DFT results

r2SCAN predicts that Zn diffusion along the Cu(111)/O-terminated α-quartz SiO<sub>2</sub>(0001) coincidence interface (4:1 lattice match, 0° rotation, strains of 2.8% and 2.8% in SiO<sub>2</sub>) (remark: this method missed its lab check; an idealized interface) has a Zn_Cu–V_Cu pair migration barrier along [-101] of 1.52 eV and a Zn_Cu–V_Cu pair migration barrier along [1-21] of 1.52 eV.